HLiTe (space group Ama2); optPBE-vdW (remark: doubtful); electron band mass 0.57 m_0
GeIKO6 (space group P312); r2SCAN meta-GGA; electron band mass 0.63 m_0
BaBrCaP (space group R3m); GGA-PBEsol; electron band mass 0.47 m_0
Ga4Al3Sb7 (space group R3m); GGA-PBEsol; electron band mass 0.03 m_0
ordered Ba2Sn0.5Si0.5O4 (space group Pm); GGA-PBEsol; electron band mass 0.55 m_0
ordered Na0.5Li1.5Se (space group P-4m2); WC; electron band mass 0.27 m_0
CLaLuN2O2 (space group P3m1); mBEEF (remark: doubtful); electron band mass 2.69 m_0
H4La2Te (space group R-3m); AM05; electron band mass 0.70 m_0
PoSe2 (space group C2/m); r²SCAN+rVV10 (remark: doubtful); electron band mass 0.17 m_0
IN3Sr (space group P21/m); r2SCAN meta-GGA (remark: doubtful); electron band mass 1.06 m_0
CaO6TaV (space group Cm); PBEsol+U (remark: doubtful); electron band mass 2.52 m_0
ordered Cd0.5Mg0.5S0.25Se0.75 (space group Amm2); r²SCAN-L; electron band mass 0.18 m_0
Ca3ZnO4 (space group Cmmm); GGA-PBEsol; electron band mass 0.34 m_0
F2O2SbY (space group P-4m2); r2SCAN meta-GGA; electron band mass 0.47 m_0
ordered Sn0.4Ge0.6Se0.4Te0.6 (space group R3m); HSE06 hybrid DFT; electron band mass 0.22 m_0
GeMgO2S2Zn2 (space group Pmm2); r2SCAN meta-GGA; electron band mass 0.57 m_0